{"compound": "Ba2MgMn2Zn5Ge2As2", "space_group": "I4/mmm", "method": "r2SCAN", "enthalpy of formation [eV per atom]": -0.5}
{"compound": "Ni3Cr4NbO12", "space_group": "P1", "system": "transition: Curie", "method": "HSE06 fit to orders, Monte Carlo", "HSE06 Curie temperature by total-energy mapping [K]": 136}
{"compound": "YInW2N6", "space_group": "R3", "method": "r2SCAN", "mass density [g/cc]": 8.94, "formation energy ΔEcp relative to the most competing phases [meV per atom]": 103, "atomisation energy per atom [eV per atom]": 5.79}
{"compound": "MnFeF5", "space_group": "Pmma", "method": "r²SCAN+U", "bulk modulus [GPa]": 88}
{"compound": "Y3HfPt4PbBi3", "space_group": "I222", "method": "r2SCAN", "net magnetization [Bohr magnetons per atom]": 0.0}
{"compound": "Fe5Co4Sn", "space_group": "R-3m", "method": "r2SCAN", "elastic shear modulus [GPa]": 102, "elastic modulus [GPa]": 259}
{"compound": "Pt3GeSe5", "space_group": "Pnma", "method": "r²SCAN+rVV10", "mass density [g/cc]": 9.71, "formation energy ΔEcp relative to the most competing phases [meV per atom]": 32, "atomisation energy per atom [eV per atom]": 4.46, "density of states at the Fermi level [per eV per atom]": 0.12}
{"compound": "ZnAl2Si2", "space_group": "Cmcm", "method": "r2SCAN", "volume per atom [Å3/atom]": 18}